Simulation summary

compound  symmetry  theory  result
Cs3BAs2  C2/c  HSE06 hybrid DFT  formation energy per atom -0.4 eV/atom
Gd3AlO  Pm-3m  r2SCAN meta-GGA  shear modulus of elasticity 51 GPa; elastic modulus 128 GPa
LiPdBi2  P-3m1  r2SCAN meta-GGA  shear modulus of elasticity 15 GPa; elastic modulus 41 GPa
Hf3GeO8  I-42m  the Bethe-Salpeter equation (on r²SCAN's bands)  BSE binding energy of the lowest singlet exciton 0.781 eV; exciton singlet–triplet splitting 50.1 meV; f_osc (first bright exciton, optimal polarization) 4.2 per nm³; total oscillator strength of the first bright excitonic transition 1.41 per nm³; energy of the first non-dark singlet exciton relative to the lowest singlet 0.000 meV; E(first bright exciton) − E(S1) 197 meV
HfTiSb  I4/mmm  r²SCAN, from the optical spectrum  Drude plasma energy ħω_p 3.57 eV
Hf3As2  Pnma  r2SCAN meta-GGA  magnetization M 0.0 μB/atom
Hf7SiO16  P1  r2SCAN meta-GGA  shear modulus of elasticity 73 GPa; elastic modulus 191 GPa
PdSiS3  C2/m  r2SCAN meta-GGA  calculated minimum direct energy gap 2.10 eV